DFT results

Crystal  Symmetry  Case  Functional  Computed energy band gap [eV]
NaPoSe₂ (101) surface  I4₁/amd, tetragonal  10.7 Å film  EV93  0.00